With PBE, we obtain for Sn4HfGe3N8 (Pm) (remark: doubtful: it includes the strain energy of another functional's geometry) a mixing energy relative to SnGeN2 and SnHfN2 in the Ima2 structure of 2.088 meV atom⁻¹.
With PET-OMat-S (machine-learned potential), we obtain for HfSn2GeN4 (Cm) a mixing energy relative to SnGeN2 and SnHfN2 in the Ima2 structure of 10.81 meV atom⁻¹.